Crystal & Space group & Method & Remark & Result \\
\hline
KYS₂(101̄4)/CuInSe₂(110) interface & - & r2SCAN+rVV10 with HSE06 band edges & - & hole barrier from KYS₂ into CuInSe₂ -1.36 eV; electron barrier from CuInSe₂ into KYS₂ 1.15 eV \\
GaSb/In₀.₅₆₂₅Al₀.₄₃₇₅As₀.₆₈₇₅Sb₀.₃₁₂₅ heterostructure, coherently strained to (001)-oriented GaSb & - & HSE06+SOC & - & electron barrier from GaSb into In₀.₅₆₂₅Al₀.₄₃₇₅As₀.₆₈₇₅Sb₀.₃₁₂₅ -0.250 eV; hole barrier from GaSb into In₀.₅₆₂₅Al₀.₄₃₇₅As₀.₆₈₇₅Sb₀.₃₁₂₅ 0.507 eV; theoretical bandgap of GaSb 0.589 eV; theoretical bandgap of In₀.₅₆₂₅Al₀.₄₃₇₅As₀.₆₈₇₅Sb₀.₃₁₂₅ 0.846 eV \\
CdIn₂GeN₄ & I4̄2m & HSE & - & min[E_CB2(k) − E_CB1(k)] for k near the CBM (HSE06, up to 5 eV) 2.85 eV \\
Im-3m Nb(110) on I222 Ag2BaSnSe4(010) & - & r2SCAN+rVV10 & this method failed a lab check: work of separation & W_sep 2.33 J/m^2 \\